First-principles data

Task: estimate the HSE06 result for a nitrogen interstitial next to yttrium on the aluminum site in wurtzite AlN [P63mc, hexagonal] (charge +1, spin 1, about C1 symmetry, nucleus: N with 1 N at 1.25 Å, 2 Al at 1.81 to 2.30 Å and 1 Y at 2.31 Å, part of the defect and with the most spin).
Answer: principal ¹⁴N hyperfine value (smallest in size) -10.8 MHz, principal ¹⁴N hyperfine value (middle in size) 22.9 MHz, principal ¹⁴N hyperfine value (largest in size) 34.1 MHz and core-polarization part of the isotropic ¹⁴N hyperfine coupling -25.2 MHz

Task: estimate the LAK on r²SCAN geometries result for an O atom (bonded to 2 Ga and 1 Zn; 3.66 Å from the defect) at interstitial H (charge +1; as a hydroxyl; nearest metals Ga at 2.3 Å, Ga at 2.4 Å, Zn at 2.5 Å, Zn at 2.6 Å and Ga at 3.1 Å) in amorphous In-Ga-Zn-O (In:Ga:Zn = 1:4:1) (remark: such values missed their lab check; a learned potential made the glass).
Answer: quadrupole coupling C_Q of ¹⁷O 5.82 MHz